First-principles data

## SnSe5 [C2/m]
r²SCAN+D3(BJ) results
unit-cell parameter a: 12.57 Å
b: 3.803 Å
lattice constant c: 6.450 Å

## Pa3As4 [I-43d], Sn substituting for As, 1 in 16
DFT-r2SCAN results
unit-cell parameter a: 8.600 Å
mean distance between the dopant and its 9 nearest neighbours: 3.115 Å
volume change per atom: 1.317 %

## Hf2Zr7 [P-62m]
DFT-r2SCAN results
unit-cell parameter a: 8.737 Å
lattice constant c: 3.146 Å
ρ: 7.948 g/cm³
avg. NN distance r_NN: 3.004 Å
shortest interatomic contact: 2.970 Å

## Fe2Co2PtNi [P-3m1]
DFT-PBEsol results
unit-cell parameter a: 4.034 Å
lattice constant c: 4.955 Å
ρ: 11.49 g/cm³
avg. NN distance r_NN: 2.393 Å
shortest interatomic contact: 2.351 Å

## tetragonal SrHfO3 [I4/mcm], Ru substituting for Sr, 1 in 6
DFT-HSE06 results
unit-cell parameter a: 5.693 Å
lattice constant c: 8.236 Å
mean distance between the dopant and its 8 nearest neighbours: 2.631 Å
volume change per atom: -1.511 %

## Ca2Au8Sn [P-1], In atom occupying an Au lattice site (site 4 of 4), substituted fraction x = 1/24
DFT-PBEsol results
unit-cell parameter a: 4.973 Å
b: 5.714 Å
lattice constant c: 8.466 Å
mean distance between the dopant and its 9 nearest neighbours: 2.908 Å
volume change per atom: 0.897 %

## fluorite-type PtAl2 [Fm-3m], Cd substituting for Pt, 1 in 16
DFT-r2SCAN results
unit-cell parameter a: 5.927 Å
mean distance between the dopant and its 8 nearest neighbours: 2.724 Å
volume change per atom: 1.163 %

## rhombohedral BiAlO3 [R3c], Ir substituting for Bi, 12.5% Ir
DFT-HSE06 results
unit-cell parameter a: 5.331 Å
lattice constant c: 13.32 Å
mean distance between the dopant and its 6 nearest neighbours: 2.155 Å
volume change per atom: -1.749 %

## CrPt2Ni [P4/mmm], W atom occupying a Cr lattice site, with 12.5% tungsten
DFT-r2SCAN results
unit-cell parameter a: 3.846 Å
lattice constant c: 3.717 Å
mean distance between the dopant and its 12 nearest neighbours: 2.670 Å
volume change per atom: 0.590 %

## BeCdSe2 [Pmc21]
DFT-PBEsol results
unit-cell parameter a: 3.866 Å
b: 6.955 Å
lattice constant c: 6.502 Å

## Ba2Au4Ga3Sb [P-4m2], As atom occupying a Sb lattice site, substituted fraction x = 1/4
DFT-r2SCAN results
unit-cell parameter a: 4.777 Å
lattice constant c: 10.38 Å
mean distance between the dopant and its 4 nearest neighbours: 2.732 Å
volume change per atom: -0.791 %

## Pd4Ag5Sn3 [P3m1]
DFT-r2SCAN results
unit-cell parameter a: 3.107 Å
lattice constant c: 26.43 Å

## CrHfCN [Cm], Fe atom occupying a Cr lattice site, substituted fraction x = 1/8
DFT-r2SCAN results
unit-cell parameter a: 5.445 Å
b: 3.152 Å
lattice constant c: 5.261 Å
mean distance between the dopant and its 6 nearest neighbours: 2.153 Å
volume change per atom: -0.675 %

## ZrSi2O6 [C2/c]
DFT-r2SCAN results
unit-cell parameter a: 9.901 Å
b: 9.202 Å
lattice constant c: 5.373 Å

## BaScCuS3 [Cmcm], P substituting for S (6-fold site), 1 in 18
DFT-r2SCAN results
unit-cell parameter a: 3.890 Å
b: 13.49 Å
lattice constant c: 9.824 Å
mean separation between the doped site and its nearest neighbour (NN): 2.254 Å
volume change per atom: 0.272 %

## Ta4NbC4 [I4/m]
DFT-r2SCAN results
unit-cell parameter a: 6.993 Å
lattice constant c: 4.475 Å
ρ: 13.12 g/cm³
avg. NN distance r_NN: 2.139 Å
shortest interatomic contact: 2.128 Å

## Mg2CdZn4O7 [Cm]
DFT-r2SCAN results
unit-cell parameter a: 14.17 Å
b: 3.267 Å
lattice constant c: 8.028 Å

## Pt2AgSe4 [I41/amd], P atom occupying a Se lattice site, substituted fraction x = 1/16
DFT-PBEsol results
unit-cell parameter a: 7.530 Å
lattice constant c: 10.64 Å
mean distance between the dopant and its 4 nearest neighbours: 2.392 Å
volume change per atom: -1.055 %

## Tl6SePo2 [C2/m]
DFT-PBEsol results
unit-cell parameter a: 17.39 Å
b: 4.552 Å
lattice constant c: 8.014 Å
ρ: 9.024 g/cm³
avg. NN distance r_NN: 3.109 Å
β (conventional cell): 90.94 deg

## OsRuP4 [P2/m]
DFT-r2SCAN results
unit-cell parameter a: 5.107 Å
b: 2.922 Å
lattice constant c: 5.906 Å
ρ: 7.823 g/cm³
avg. NN distance r_NN: 2.279 Å
β (conventional cell): 90.06 deg

## Mn6FeGaN2 [Fm-3m], P atom occupying a N lattice site, substituted fraction x = 1/8
DFT-r2SCAN results
unit-cell parameter a: 7.915 Å
mean distance between the dopant and its 6 nearest neighbours: 2.242 Å
volume change per atom: 1.810 %

## BaRh2P2 [I4/mmm], Ir atom occupying a Rh lattice site, substituted fraction x = 1/10
DFT-r2SCAN results
unit-cell parameter a: 3.940 Å
lattice constant c: 12.78 Å
mean distance between the dopant and its 4 nearest neighbours: 2.338 Å
volume change per atom: 0.052 %

## Zr2Sn, (100) film, about 8 Å thick
DFT-PBEsol results
unit-cell parameter a: 4.072 Å
b: 8.035 Å
avg. NN distance r_NN: 2.918 Å
vertical distance between the top and bottom atoms: 6.397 Å

## ordered Hf0.75Zr0.25C [Pm-3m]
DFT-r2SCAN results
unit-cell parameter a: 4.658 Å

## HfTaNbC3 [P4mm], W atom occupying a Ta lattice site (site 2 of 2), substituted fraction x = 1/8
DFT-r2SCAN results
unit-cell parameter a: 3.198 Å
lattice constant c: 13.55 Å
mean distance between the dopant and its 6 nearest neighbours: 2.242 Å
volume change per atom: -0.319 %

## TaSe4 [P4/mcc]
DFT-r2SCAN results
unit-cell parameter a: 5.968 Å
lattice constant c: 6.432 Å
ρ: 7.202 g/cm³
avg. NN distance r_NN: 2.574 Å
shortest interatomic contact: 2.548 Å

## Au2CuSn3 [Cmcm]
DFT-r2SCAN results
unit-cell parameter a: 4.232 Å
b: 22.48 Å
lattice constant c: 5.456 Å

## ordered AlP0.5As0.5 [C222], Te atom occupying an As lattice site (site 1 of 2), substituted fraction x = 1/12
DFT-r2SCAN results
unit-cell parameter a: 5.598 Å
b: 16.73 Å
lattice constant c: 5.596 Å
mean distance between the dopant and its 4 nearest neighbours: 2.684 Å
volume change per atom: 0.736 %

## TaIrAl [P-62m], Pt atom occupying an Ir lattice site (next to 6 Al, 2 Ir and 3 Ta), substituted fraction x = 1/9
DFT-r2SCAN results
unit-cell parameter a: 7.447 Å
lattice constant c: 2.916 Å
mean distance between the dopant and its 11 nearest neighbours: 2.716 Å
volume change per atom: 0.237 %

## In2Ga5Sb7 [Cm]
DFT-r2SCAN results
unit-cell parameter a: 14.64 Å
b: 4.420 Å
lattice constant c: 13.29 Å
β (conventional cell): 95.78 deg

## Mg2ScBiO6 [R3], Y atom occupying a Sc lattice site, substituted fraction x = 1/7
DFT-r2SCAN results
unit-cell parameter a: 5.311 Å
lattice constant c: 14.27 Å
mean distance between the dopant and its 6 nearest neighbours: 2.244 Å
volume change per atom: 0.858 %

## YH6Cu3O6Cl3 [P-3m1]
DFT-r2SCAN results
remark: not the ground state
unit-cell parameter a: 6.759 Å
lattice constant c: 5.594 Å